the gas-phase dipolar dissociation e⁻ + Mo(CO)(NH3) → Mo(NH3)⁻ + CO⁺ + e⁻ was studied in PBE0-D3(BJ)//ωB97X-D3(BJ) (remark: not checked against measurements), where its thermodynamic energy threshold E_thr at 0 K equals 15.20 eV.